First-principles data

Calculations on CdAl₂Se₃Te (P1, No. 1) with BEEF-vdW yield a calculated Eg of 1.75 eV.